DFT results

Mg3Sc2La in No. 123 was studied in DFT (PBEsol), where its lowest optical phonon frequency at Γ (imaginary shown as negative) equals 77.23 cm⁻¹.
Ba2FeSbO6 in Fm-3m was studied in PET-OMat-S (machine-learned potential) (remark: not the ground state), where its V/N equals 13.8 Å³/atom.